First-principles data

Cs₂TlSrBr₅ [#6] by DFT (r2SCAN) -> formation energy -1.90 eV atom⁻¹
L12 YTl₃ by DFT (r2SCAN) -> formation energy -0.30 eV atom⁻¹
spinel MgRh₂O₄ by r2SCAN+U+rVV10 -> formation energy -1.56 eV atom⁻¹
fluorite-type PbF₂ by r2SCAN+rVV10 -> formation energy -2.59 eV atom⁻¹ [measured: formation enthalpy = -675.99 kJ/mol, or -2.3354 eV/atom (beta, 298.15 K)]
UWC₂ [#62] by DFT (r2SCAN) -> formation energy -0.38 eV atom⁻¹
Fe₂NBr₃ [#71] by r2SCAN+U+rVV10 -> formation energy -0.30 eV atom⁻¹
Li5Pt2H10 [P4/m] by DFT (r2SCAN) -> formation energy -0.33 eV atom⁻¹
Sc₃C₂Cl [#12] by r2SCAN+rVV10 -> formation energy -1.18 eV atom⁻¹
CsK3Pd2H4 [P4/mmm] by DFT (r2SCAN) -> formation energy -0.29 eV atom⁻¹
KOsO₃ [#166] by DFT (r2SCAN) -> formation energy -1.43 eV atom⁻¹
cotunnite HfO2 [Pnma] by DFT (PBE) -> formation energy -3.32 eV atom⁻¹ [measured: HfO2 (monoclinic, P21/c): formation enthalpy = -1113 kJ/mol (298 K)]
ReGeAs [#11] by DFT (r2SCAN) -> formation energy -0.05 eV atom⁻¹
Hf₆Re₂C₇ [#164], spin polarisation off by DFT (r2SCAN) -> formation energy -0.77 eV atom⁻¹
Nb2WB2 [Cmmm] by DFT (r2SCAN) -> formation energy -0.65 eV atom⁻¹
CoSnF₆ [#148] by r2SCAN+U -> formation energy -2.61 eV atom⁻¹
LiCd₁₃Ti₆Cl₃₈ [#1] by r2SCAN+U+rVV10 -> formation energy -1.49 eV atom⁻¹